We ran HSE06 on r²SCAN+rVV10 geometries on a free-standing (100) film of 8 cation layers cut from tetragonal (P42/nmc) HfO2 (indexed on a 3.6 × 3.6 × 5.2 Å cell, with 1 HF taken up on each face per 37 Å² cell) (remark: not checked against measurements; it may have no barrier to the lower form; sensitive to the arrangement of H; only metastable; the k-mesh can miss a band edge) and found that its Eea relative to the bulk conduction-band edge (mean of both sides) is 2.12 eV.